Computed values

DFT-r2SCAN gives C3 Cr2 V2 (Cmcm) a shear modulus of elasticity of 155 GPa and a Young modulus of 382 GPa.
DFT-r2SCAN gives Ag5 Na2 Zn5 (Pmmm) a shear modulus of elasticity of 26 GPa and a Young modulus of 69 GPa.